Calculated properties

| formula | symmetry | functional | formation energy [eV/atom] |
|---|---|---|---|
| AlGaInIr2PdTa3 | Pm, No. 6 | r2SCAN meta-GGA | -0.5 |